Formula & Space group & Method & Result \\
\hline
chalcopyrite BeCN2 & I-42d & r2SCAN & crystallographic density D$_{x}$ 3.34 g/cm3; cohesive energy E$_{c}$ 5.71 eV/atom \\
vacancy-ordered double perovskite Cs$_{2}$PtI$_{6}$ & - & r2SCAN+rVV10 & crystallographic density D$_{x}$ 5.58 g/cm3; decomposition energy (negative if stable) -77 meV per atom; cohesive energy E$_{c}$ 2.79 eV/atom \\
RhPb & P6/mmm & r2SCAN & crystallographic density D$_{x}$ 12.28 g/cm3; cohesive energy E$_{c}$ 4.28 eV/atom; electronic DOS g(E$_{F}$) 0.32 per eV per atom \\
LaBi$_{3}$O$_{4}$S$_{2}$ & P2$_{1}$, No. 4 & r2SCAN & crystallographic density D$_{x}$ 8.11 g/cm3; cohesive energy E$_{c}$ 4.45 eV/atom \\
WReSb & F$\bar{4}$3m, No. 216 & r2SCAN & crystallographic density D$_{x}$ 14.01 g/cm3; cohesive energy E$_{c}$ 5.65 eV/atom; electronic DOS g(E$_{F}$) 0.126 per eV per atom \\
CaOs$_{2}$As$_{2}$ & I4/mmm, No. 139 & r2SCAN & crystallographic density D$_{x}$ 10.36 g/cm3; decomposition energy (negative if stable) 232 meV per atom; cohesive energy E$_{c}$ 5.18 eV/atom; electronic DOS g(E$_{F}$) 0.28 per eV per atom \\
Sc$_{2}$ReTc$_{3}$ & P6$_{3}$/mmc, No. 194 & r2SCAN & crystallographic density D$_{x}$ 9.36 g/cm3; decomposition energy (negative if stable) 6 meV per atom; cohesive energy E$_{c}$ 6.06 eV/atom; electronic DOS g(E$_{F}$) 0.94 per eV per atom \\
BaCaGe & P6$_{3}$/mmc, No. 194 & PBE & crystallographic density D$_{x}$ 4.07 g/cm3; decomposition energy (negative if stable) 108 meV per atom; cohesive energy E$_{c}$ 3.00 eV/atom; electronic DOS g(E$_{F}$) 0.07 per eV per atom \\